When the reaction Al(CH3CH(CH2)CH3)2(N(CH3)2)* → Al(CH3CH(CH2)CH3)(N(CH3)2)* + CH3CH(CH2)CH3* on Al-terminated Al3Ti(110) is calculated with r²SCAN+rVV10//rev-vdW-DF2 (remark: the same calculation in rev-vdW-DF2 missed its lab check), the activation barrier relative to the adsorbed reactant is 0.05 eV and the E_TS − E(gas-phase reactant) is -1.90 eV.
We ran transition-state theory with Eckart tunneling on ωB97M-V//ωB97X-D3(BJ) on the gas-phase ligand exchange MoCl4 + SiH3N(CH3)2 → Mo(N(CH3)2)Cl3 + SiH3Cl (remark: not checked against measurements; overstated, as the saddle lies below the reactants) and found that its common logarithm of the high-pressure limiting rate coefficient in cm³ molecule⁻¹ s⁻¹ at 100 °C is -14.8, its common logarithm of the high-pressure limiting rate coefficient in cm³ molecule⁻¹ s⁻¹ at 200 °C is -15.0, its common logarithm of the high-pressure limiting rate coefficient in cm³ molecule⁻¹ s⁻¹ at 300 °C is -15.1 and its common logarithm of the high-pressure limiting rate coefficient in cm³ molecule⁻¹ s⁻¹ at 400 °C is -15.1.
We ran LAK + Boltzmann transport with a constant relaxation time on D024 TiPt₃ (space group P6₃/mmc) (relaxed using the r2SCAN functional) (remark: the same calculation in r2SCAN missed its lab check on Hall coefficients for a constant mean free path) and found that its normal Hall coefficient at 295 K (low field along a, negative for n-type conduction) is 69.6 ×10⁻¹⁰ m³/C, its 295 K low-field ordinary Hall coefficient (B along c, electrons negative, holes positive) is 156 ×10⁻¹⁰ m³/C and its directionally averaged low-field Hall coefficient R_0 at T = 295 K is 98.5 ×10⁻¹⁰ m³/C.
When SiHSiH* → 2 SiH* on Ru(101̄1) is calculated with RPBE//rev-vdW-DF2 (remark: an adsorbate has partly split), the activation barrier relative to the adsorbed reactant is 0.74 eV.